Simulation summary

Crystal; Symmetry; Functional; Net magnetic moment [μB/atom]
Ag2LuY; Fm-3m; r2SCAN; 0.00
monoclinic zinc orthoborate; -; r2SCAN; 0.00